Computed values

cubic AlP3N6 (space group No. 206)
functional: r2SCAN meta-GGA
D_calc: 4.13 g/cm^3
energy relative to the most stable decomposition products: 437 meV per atom
cohesive energy: 4.47 eV atom⁻¹